monoclinic AlGa7Gd24O48 (space group #8), (021)-oriented surface by r²SCAN -> surface energy 1.06 J/m²
Fe13Ge3 (space group Pm-3m), (210) surface by r²SCAN -> surface energy 2.02 J/m²
tetragonal AuInSe2 (space group #122), (101)-oriented surface by r²SCAN -> surface energy 0.12 J/m²
β-NaFeO2-type lithium indium sulfide, (010)-oriented surface by r²SCAN -> surface energy 0.53 J/m²